Simulation summary

Mn on Ga's site next to interstitial H in wurtzite GaN [P63mc] (charge +1, spin 2, about Cs symmetry, nucleus: Ga with 4 N at 1.94 to 2.02 Å, 4.45 Å from the atom with the most spin) was studied in DFT-HSE06, where its ⁶⁹Ga quadrupolar coupling constant C_Q equals 18.5 MHz, its asymmetry parameter of the electric-field-gradient (EFG) tensor equals 0.04, its spin-up minus spin-down electron count in the atom's Voronoi cell equals 0.014 electrons, its s-projected spin magnetization within the atom's PAW sphere equals 0.004 electrons, its p-projected spin magnetization within the atom's PAW sphere equals 0.010 electrons and its N_d↑ − N_d↓ in the atom's PAW sphere equals 0.001 electrons.